Simulation summary

Calculations on Mg2GePbP4 [I-4] with SevenNet-0 (machine-learned potential) yield a formation energy per atom of -0.17 eV/atom.
With BEEF-vdW, we obtain for Hg3ZnS4 [Amm2] (Ima2 order) (remark: doubtful: it includes the strain energy of another functional's geometry) a formation energy per atom of -0.22 eV/atom.
With PBEsol, we obtain for BiKNb$_2$O$_6$ [I$\bar{4}$2m] a formation energy per atom of -2.24 eV/atom.
Calculations on Hg$_2$S$_3$Zn [P$\bar{3}$m1] with LDA yield a formation energy per atom of -0.31 eV/atom.
With r²SCAN, we obtain for niobium gallium carbide [R3m] a formation energy per atom of -0.63 eV/atom.
With LDA, we obtain for LuGaB2O6 [R-3] (remark: doubtful: it includes the strain energy of another functional's geometry) a formation energy per atom of -2.92 eV/atom.
Calculations on B$_7$P$_4$Sb$_3$ [R3m] with r²SCAN yield a formation energy per atom of 0.03 eV/atom.
Calculations on Bi$_2$GaGe [Fm$\bar{3}$m] with r²SCAN yield a formation energy per atom of 0.36 eV/atom.
Calculations on BaKP [F$\bar{4}$3m] with RPA@r²SCAN yield a formation energy per atom of -0.83 eV/atom.
Calculations on Co$_4$GeSc$_5$ [P4/mmm] with r²SCAN yield a formation energy per atom of -0.43 eV/atom.
With HSE06, we obtain for C$_4$Mo$_2$NbSi [P3m1] (P3m1 atomic arrangement with 30% mixed pairs) (remark: doubtful: it includes the strain energy of another functional's geometry) a formation energy per atom of 0.31 eV/atom.
With r²SCAN, we obtain for Fe$_4$Ni$_3$Pt$_2$ [Imm2] a formation energy per atom of -0.18 eV/atom.
Calculations on CuRh$_2$Zr$_3$ [P4/mmm] with MS0 (remark: doubtful: it includes the strain energy of another functional's geometry) yield a formation energy per atom of -0.62 eV/atom.
With vdW-DF-C09, we obtain for Br$_4$Cs$_2$I$_2$Nb [I4/mmm] (remark: doubtful: it includes the strain energy of another functional's geometry) a formation energy per atom of -1.68 eV/atom.
With MACE-MPA-0 (machine-learned potential), we obtain for K2BaSiSe4 [I-42m] a formation energy per atom of -1.16 eV/atom.
With LDA, we obtain for Ta2Al2O2BrCl7 [P1] (remark: doubtful: it includes the strain energy of another functional's geometry) a formation energy per atom of -1.92 eV/atom.